Relaxed structures from a DFT study of a Si vacancy near the interface of SiO2 on 4H-SiC(1-100)

They can include metastable forms and reference structures, such as a clean host or a free molecule. Learned potentials proposed many of the starting structures, and made any amorphous part.

A periodic cell (C160H8O138Si223, charge -3, net moment 1 μB), relaxed in HSE06:
529
Lattice="12.3112 10.0772 0 -12.3112 10.0772 0 -0.1149 0.7693 25.09" pbc="T T T"
Si 4.457 5.556 0.136
C 4.619 7.405 0.144
Si -4.673 5.162 0.209
C -4.543 7.059 0.213
C 7.747 7.051 0.203
C -7.7 7.17 0.175
C 1.471 7.215 0.208
H -9.276 10.048 0.22
H 3.017 10.039 0.208
Si -4.769 15.188 0.18
Si 4.528 15.349 0.197
Si 1.53 5.276 0.329
Si 1.467 15.363 0.335
C 1.49 17.244 0.259
Si -1.532 5.13 0.376
C -1.564 7.024 0.382
Si -1.604 15.2 0.374
C -1.577 17.093 0.379
Si -7.291 12.958 0.49
C -6.407 14.686 0.912
C -3.148 4.539 1.144
C 3.088 4.97 1.14
Si -9.253 7.759 1.148
Si -6.138 7.767 1.07
Si 6.174 7.819 1.05
Si 3.026 12.856 1.142
C -3.208 14.602 1.134
C 6.081 14.656 1.073
Si 0.078 2.63 1.197
C 0.014 4.53 1.187
Si 9.203 7.742 1.202
Si -3.089 7.752 1.21
Si -0.024 7.763 1.179
Si 3.038 7.753 1.15
C -9.265 9.608 1.226
C -6.132 9.626 1.185
C -3.116 9.628 1.2
C -0.082 9.646 1.212
C 3.026 9.644 1.233
C 9.197 9.646 1.199
C 6.184 9.699 1.171
Si -0.026 12.726 1.184
Si 6.111 12.779 1.17
C -0.028 14.61 1.186
C 3.03 14.745 1.198
Si -0.038 17.827 1.196
C -0.071 19.686 1.211
Si -3.107 2.695 1.25
Si -3.184 12.743 1.269
Si -7.706 10.267 2.037
Si 4.59 10.283 2.029
C 1.529 12.172 2.046
C 4.556 12.184 2.015
C 1.441 2.006 2.146
C -1.567 2.08 2.075
Si -10.804 10.298 2.076
Si -4.642 10.288 2.119
Si -1.601 10.272 2.107
Si 1.489 10.279 2.059
Si 7.678 10.281 2.103
Si 10.743 10.268 2.103
C -7.702 12.1 2.054
C -1.555 12.162 2.084
C 7.643 12.173 2.09
C -4.567 12.079 2.169
Si 6.055 5.162 2.785
C 6.14 7.103 2.83
Si -6.196 5.217 2.89
Si -3.118 5.207 2.925
Si -0.005 5.192 2.943
Si 3.05 5.251 2.889
C -6.16 7.105 2.872
C -0.02 7.105 2.947
Si -3.163 15.27 2.907
C 3.055 17.201 2.935
C -3.102 7.1 2.962
C 3.047 7.173 2.965
Si -0.043 15.271 2.956
Si 3.042 15.322 2.96
C -3.106 17.175 2.954
C -0.027 17.167 2.958
Si -1.546 2.693 3.833
Si 1.527 2.685 3.787
C -4.662 4.592 3.815
C -1.574 4.586 3.821
C 1.523 4.592 3.835
C 4.574 4.592 3.789
Si -7.706 7.749 3.792
Si -4.646 7.732 3.823
Si -1.558 7.732 3.834
Si 7.651 7.719 3.795
Si 1.515 7.755 3.832
Si 4.601 7.75 3.776
C -7.715 9.62 3.826
C 1.488 9.646 3.84
C 4.604 9.647 3.813
Si -7.739 12.778 3.755
Si -4.671 12.753 3.805
Si -1.589 12.771 3.839
Si 1.506 12.781 3.823
Si 4.573 12.783 3.804
Si 7.664 12.783 3.841
C -4.701 14.658 3.773
C -1.601 14.663 3.818
C 4.586 14.671 3.816
Si -1.567 17.806 3.835
Si 1.514 17.818 3.835
C -10.804 9.604 3.851
C -4.649 9.597 3.873
C -1.582 9.621 3.867
C 7.67 9.617 3.853
C 10.743 9.616 3.863
C 1.505 14.669 3.852
Si -0.018 0.192 4.72
Si -9.261 10.26 4.696
Si -6.189 10.264 4.707
Si -3.12 10.266 4.734
Si -0.042 10.266 4.725
Si 3.047 10.257 4.694
Si 6.129 10.262 4.705
Si 9.21 10.254 4.73
C -9.257 12.148 4.711
C -6.204 12.15 4.71
C -0.036 12.161 4.721
C 3.044 12.156 4.705
C 6.117 12.157 4.697
C 9.207 12.152 4.725
C -0.031 2.083 4.752
C -3.108 12.158 4.761
Si -4.649 5.221 5.59
Si -1.568 5.219 5.589
Si 1.511 5.217 5.592
Si 4.586 5.215 5.551
C -7.714 7.114 5.585
C -4.644 7.106 5.604
C -1.566 7.112 5.615
C 1.506 7.118 5.619
C 4.6 7.118 5.573
C 7.662 7.11 5.584
Si -4.672 15.289 5.551
Si -1.588 15.296 5.587
Si 1.499 15.298 5.619
Si 4.587 15.3 5.586
C -1.568 17.188 5.614
C 1.509 17.185 5.622
Si -6.191 12.773 6.45
Si -0.039 2.703 6.488
C -3.104 4.589 6.486
C -0.041 4.595 6.501
C 3.054 4.593 6.49
Si -6.178 7.744 6.473
Si -3.104 7.742 6.487
Si -0.033 7.738 6.499
Si 3.058 7.734 6.47
Si 6.131 7.736 6.461
C -9.265 9.625 6.49
C -6.182 9.626 6.492
C -3.1 9.627 6.513
C -0.036 9.628 6.505
C 3.046 9.627 6.48
C 6.132 9.628 6.482
C 9.212 9.626 6.506
Si -9.266 12.775 6.457
Si -3.104 12.779 6.498
Si -0.043 12.78 6.482
Si 3.04 12.777 6.467
Si 6.125 12.777 6.456
Si 9.214 12.777 6.489
C -6.198 14.664 6.46
C -3.12 14.671 6.476
C -0.053 14.669 6.5
C 3.049 14.666 6.499
C 6.119 14.663 6.47
Si -3.111 17.814 6.478
Si -0.034 17.817 6.498
Si 3.056 17.817 6.481
C -0.033 19.702 6.505
Si 4.588 10.254 7.344
C -7.725 12.151 7.336
C 4.587 12.15 7.326
C -1.566 2.084 7.413
C 1.496 2.076 7.364
Si -10.805 10.261 7.369
Si -7.724 10.258 7.35
Si -4.643 10.262 7.367
Si -1.566 10.265 7.394
Si 1.503 10.258 7.366
Si 7.672 10.259 7.363
Si 10.752 10.264 7.391
C -4.651 12.154 7.363
C -1.56 12.164 7.413
C 1.494 12.153 7.358
C 7.663 12.153 7.354
C -6.169 7.112 8.249
C 6.143 7.114 8.242
Si -6.193 15.297 8.215
Si -3.112 15.303 8.246
Si 6.121 15.299 8.228
Si -3.101 5.225 8.255
Si -0.049 5.223 8.271
Si 3.053 5.218 8.264
C -3.101 7.117 8.272
C -0.041 7.117 8.293
C 3.061 7.115 8.269
Si -0.057 15.3 8.273
Si 3.05 15.297 8.276
C -3.105 17.197 8.266
C -0.042 17.192 8.291
C 3.059 17.19 8.276
Si 1.487 2.694 9.117
C -4.656 4.592 9.095
C 1.488 4.586 9.146
Si -7.691 7.731 9.137
Si -4.637 7.747 9.145
Si 1.512 7.739 9.144
Si 4.621 7.728 9.131
Si 7.672 7.746 9.141
C -7.717 9.613 9.125
C -4.632 9.631 9.147
C 4.595 9.613 9.117
C 7.68 9.632 9.142
Si -7.72 12.779 9.071
Si -4.652 12.782 9.114
Si 1.483 12.771 9.117
Si 4.591 12.779 9.069
Si 7.663 12.782 9.112
C -4.66 14.671 9.091
C 1.484 14.662 9.146
Si 1.51 17.818 9.147
Si -1.563 2.71 9.183
C -1.585 4.603 9.213
C 4.607 4.592 9.163
Si -1.582 7.746 9.179
C -10.813 9.627 9.158
C -1.557 9.635 9.179
C 1.499 9.627 9.153
C 10.755 9.635 9.177
Si -1.561 12.788 9.183
C -1.591 14.681 9.208
C 4.606 14.668 9.165
Si -1.585 17.823 9.175
C -9.26 12.121 9.911
C 3.051 12.121 9.904
Si -9.253 10.225 10
Si 3.059 10.224 9.995
Si -6.184 10.263 9.985
Si -3.097 10.273 10.039
Si 6.128 10.262 9.98
Si 9.216 10.273 10.038
C -6.204 12.145 9.958
C 6.108 12.145 9.95
C -3.118 12.156 10.021
C 9.191 12.155 10.021
C -0.016 2.095 10.108
Si -0.024 10.267 10.077
C -0.014 12.172 10.109
Si -0.024 20.346 10.078
Si -4.663 5.234 10.833
Si -4.665 15.31 10.829
Si 1.481 5.233 10.904
C -7.647 7.112 10.929
C -4.632 7.133 10.935
C 1.517 7.124 10.929
C 4.666 7.113 10.924
C 7.679 7.133 10.932
Si 1.477 15.311 10.905
C 1.514 17.201 10.93
Si 4.647 5.219 10.963
Si -1.597 5.256 11.01
C -1.603 7.149 10.993
Si -1.6 15.333 11.006
Si 4.646 15.296 10.967
C -1.604 17.227 10.99
Si -9.277 12.776 11.599
Si 3.033 12.775 11.594
C 3.033 4.587 11.733
Si -6.245 12.753 11.699
Si 6.067 12.753 11.695
C 3.03 14.662 11.731
C -3.194 4.565 11.778
Si 3.11 7.694 11.761
Si -6.137 7.806 11.824
Si -0.032 7.758 11.802
Si 6.175 7.806 11.821
C -9.237 9.567 11.788
C 3.075 9.568 11.783
C -6.174 9.679 11.756
C -3.091 9.697 11.834
C 6.138 9.68 11.751
C 9.222 9.697 11.834
Si -3.105 12.763 11.782
Si 9.206 12.764 11.783
C -6.106 14.626 11.845
C -3.195 14.642 11.774
C 6.205 14.625 11.846
Si -0.034 17.837 11.801
Si 3.108 17.772 11.763
Si -0.014 2.75 11.912
C -0.047 4.647 11.922
Si -3.139 7.82 11.866
C -0.019 9.623 11.88
Si -0.014 12.827 11.914
C -0.05 14.723 11.919
Si -3.14 17.898 11.864
C -0.02 19.701 11.884
C 1.613 2.053 12.646
Si -7.721 10.281 12.639
Si 4.591 10.281 12.633
C 1.615 12.128 12.645
C -7.798 12.171 12.584
C -4.71 12.202 12.629
C 4.514 12.171 12.575
C 7.6 12.202 12.626
C -1.578 2.09 12.706
Si -10.74 10.224 12.678
Si 1.571 10.221 12.674
Si -4.664 10.336 12.658
Si 7.647 10.336 12.655
C -1.577 12.165 12.707
Si -1.55 10.293 12.78
Si 10.763 10.296 12.785
O -3.619 4.941 13.133
O -3.618 15.022 13.128
O 3.281 6.926 13.219
O 3.275 17 13.219
O -0.079 7.097 13.306
O -0.08 17.175 13.304
Si 2.987 5.336 13.429
Si 2.982 15.411 13.428
O -5.926 7.511 13.457
O 6.387 7.516 13.456
O -3.342 7.571 13.501
Si -5.159 14.526 13.498
Si 7.15 14.522 13.501
O -3.34 17.652 13.5
Si 0.082 5.502 13.604
Si 0.079 15.58 13.599
H -1.645 2.48 13.73
H -1.644 12.553 13.731
O 2.119 2.527 13.928
O 2.124 12.599 13.927
O -4.996 12.917 13.867
O 7.31 12.913 13.866
H -7.682 9.834 14.046
H 4.63 9.836 14.041
Si -8.554 12.86 14.109
Si 3.762 12.86 14.103
O 1.565 5.251 14.178
O -10.571 9.73 14.215
O -4.702 9.735 14.177
O 1.735 9.716 14.208
O 7.609 9.738 14.174
O 1.56 15.323 14.176
O 3.996 4.407 14.311
Si -4.654 8.109 14.323
Si 7.659 8.113 14.323
O 3.995 14.484 14.307
O -1.489 9.839 14.36
O 10.834 9.854 14.37
O -5.679 5.119 14.841
O -0.906 5.081 14.811
O -5.677 15.204 14.834
O -0.913 15.163 14.804
O -8.126 12.179 15.484
O 4.202 12.179 15.475
O 2.795 7.75 15.749
Si 1.769 9.011 15.655
O 2.812 17.837 15.74
Si 1.782 19.097 15.658
O -4.65 7.841 15.92
O 7.669 7.851 15.921
Si -1.121 9.43 15.886
Si -1.107 19.516 15.895
O 0.243 8.546 15.959
O 0.256 18.631 15.962
Si -0.95 4.691 16.38
O 5.083 6.421 16.446
Si -0.962 14.768 16.369
Si -6.195 15.251 16.357
Si 6.122 15.25 16.367
O -1.274 3.11 16.488
O -7.216 6.427 16.46
O -1.287 13.187 16.465
O -2.35 8.698 16.605
O -2.331 18.764 16.601
O -10.001 10.112 16.744
O 2.3 10.114 16.73
Si -8.307 7.544 16.829
Si 3.999 7.54 16.829
O -0.793 10.714 16.788
O 11.524 10.714 16.816
Si -8.099 12.934 16.914
Si 4.206 12.932 16.905
O -6.804 13.872 16.94
O 5.49 13.883 16.953
O 2.987 3.887 17.124
O 0.474 4.941 17.145
O -2.16 5.469 17.094
O -7.665 9.04 17.084
O 4.638 9.04 17.07
O 2.959 13.939 17.102
O 0.46 15.011 17.143
O -2.169 15.546 17.084
O -4.86 5.267 17.23
Si -3.801 8.368 17.235
Si 8.527 8.372 17.233
O -4.872 15.368 17.224
Si -0.575 2.051 17.491
Si -0.61 12.123 17.477
O 0.98 2.438 17.685
Si -8.696 10.164 17.713
Si 3.606 10.163 17.7
O 0.939 12.51 17.714
Si 1.539 14.008 17.849
Si 1.558 3.945 17.858
O -8.105 11.661 17.92
O 4.198 11.659 17.91
Si -3.497 5.542 18.002
O -4.529 9.645 17.971
O 7.823 9.664 17.965
Si -3.506 15.621 17.993
O 3.285 7.127 18.222
O 3.267 17.206 18.212
O -3.634 7.149 18.323
O -3.627 17.228 18.323
O -1.27 12.222 18.934
O -1.187 2.174 18.969
O -3.414 4.382 19.143
O -3.429 14.438 19.111
O -9.096 9.614 19.182
O 3.201 9.622 19.168
O 1.815 4.342 19.391
O 1.817 14.407 19.384
Si -4.3 10.21 19.515
Si 8.052 10.227 19.51
Si -8.959 8.035 19.558
Si 3.348 8.048 19.56
O -2.731 9.801 19.645
O 9.62 9.816 19.647
O -4.433 11.874 19.774
O 7.934 11.889 19.787
O -7.478 7.781 20.13
O 4.823 7.823 20.152
Si -3.771 13.347 20.3
Si 8.592 13.354 20.326
O 2.08 7.656 20.44
O -0.614 8.189 20.358
O -0.587 18.285 20.37
O -5.307 9.321 20.476
O 7.028 9.349 20.453
Si -1.043 12.261 20.54
O 2.096 17.719 20.461
Si -0.967 2.211 20.578
Si -1.646 9.389 20.772
Si -1.617 19.489 20.785
Si 1.273 4.39 20.923
Si 1.209 14.433 20.886
O 0.182 13.192 21.01
O 0.412 15.843 21.039
O -2.357 2.854 21.093
O 0.267 3.12 21.075
O 0.421 5.775 21.059
Si 0.625 7.383 21.081
Si -6.205 8.069 21.085
Si 6.103 8.131 21.091
O -0.796 10.747 21.056
O 11.549 10.762 21.083
O -2.423 12.9 21.078
Si 0.632 17.451 21.085
O -5.379 6.678 21.247
O 6.907 6.73 21.265
O -4.552 14.305 21.377
O 7.799 14.276 21.431
O 2.548 4.281 21.933
O -2.637 8.974 21.962
O 9.695 8.987 21.968
O 2.428 14.231 21.96
Si -4.507 5.659 22.182
Si -4.523 15.755 22.15
O -3.072 6.437 22.348
O -3.077 16.525 22.308
O -6.851 8.321 22.528
O 5.485 8.5 22.516
O 0.651 7.947 22.57
O 0.647 17.971 22.592
Si -2.937 7.891 23.095
O -9.372 8.958 23.145
O 2.926 9.093 23.106
Si -2.936 17.964 23.082
Si 2.944 4.713 23.478
Si 2.737 14.583 23.52
O 4.018 5.95 23.615
Si -7.834 8.917 23.649
Si 4.461 9.077 23.616
O -4.99 5.469 23.724
Si 1.409 8.854 23.661
O -11.548 10.29 23.701
O 0.743 10.355 23.678
O 4.966 10.639 23.716
O -4.987 15.529 23.68
Si 1.414 18.867 23.684
O -7.318 10.457 23.764
O 4.088 15.488 23.773
O -4.318 8.219 23.92
O 8.001 8.213 23.914
O -1.829 10.948 23.914
O 10.504 10.948 23.921
O -4.663 10.972 23.895
O 7.661 10.989 23.879
O 1.45 15.491 23.923
O 1.494 5.282 23.962
H -1.626 5.492 24.051
O -1.665 8.108 24.065
H -1.649 15.563 24.05
O -1.662 18.169 24.061
O -8.643 13.67 24.405
Si -0.313 1.033 24.606
Si -0.346 11.131 24.591
Si -6.136 11.195 24.603
Si 6.191 11.247 24.571
Si -3.249 11.285 24.645
Si 9.083 11.286 24.634
O 2.855 13.335 24.582
O -6.369 12.779 24.707
O -0.059 2.637 24.789
O -0.098 12.745 24.787
O -3.211 12.899 24.842
O 6 12.855 24.768
O 9.079 12.905 24.836
